* tetragonal ZrO2: DFT (LDA) calculated minimum direct band gap 4.058 eV; vs experiment: ZrO2 (tetragonal, P42/nmc): smallest direct gap 5.87 eV (film, nanostructure, 5 nm layers in Al2O3 nanolaminate, Al2O3 absorption subtracted, optical transmission and reflection)
* CaAgGaSe2S (P1): DFT-HSE06 calculated electronic band gap 2.2 eV
* BaZnTe2O7 (Ama2): DFT-PBEsol static εr 16
* In2AlGaP3As (Cm), -0.5% biaxial strain in the (010) plane: MACE-MPA-0+D3(BJ) (machine-learned potential) energy relative to the unstrained structure 0.550 meV/atom, average in-plane stress (σxx + σyy)/2 (tensile > 0) -0.754 GPa
* Hf2SnS3Se3 (P3m1), under biaxial strain of -1.5% in the (0001) plane: BEEF-vdW energy relative to the unstrained structure 5.079 meV/atom, average in-plane stress (σxx + σyy)/2 (tensile > 0) -2.067 GPa
* LaPtGe3 (I4mm), +3% axial strain along [001] at fixed cross-section: DFT-r2SCAN lowest zone-centre optic mode frequency (negative when imaginary) 71.63 cm-1
* VPt2S6 (C2/m): PBEsol+SOC magnetic moment per atom 0.1 μB/atom
* Ni2Al3In (Pn-3m): DFT-r2SCAN formation energy -0.3 eV/atom
* W2IrCo (Pmmm): DFT (LDA) V/N 14 Å3/atom
* Rb4NaH5 (R-3m): DFT-PBEsol elastic stiffness constant C33 27.08 GPa, elastic stiffness constant C44 11.36 GPa, Hill-averaged Poisson ratio 0.266, isotropic aggregate VP 2.992 km s⁻¹, aggregate shear-wave velocity VS 1.689 km s⁻¹, Debye temperature from elastic wave velocities 195.7 K
* MgZnTe2 (Pmc21): evGW0@r2SCAN calculated electronic band gap 3.1 eV
* Ba2SbNbO6 (C2/m): LDA (VWN) calculated electronic band gap 1.3 eV
* HfGeO4 (Cmmm), under biaxial strain of +1% in the (001) plane: DFT-PBEsol calculated electronic band gap 1.6 eV
* NaH3N3C3O3Cl (R3m), under biaxial strain of -0.75% in the (0001) plane: GW (G0W0 from HSE06) calculated electronic band gap 9.0 eV
* Y3Ag2Al (P4/mmm): DFT-PBEsol (remark: without LO-TO splitting) top zone-centre optical mode 235 cm-1
* Pd2AuSn2 (P-3m1): BEEF-vdW V/N 21 Å3/atom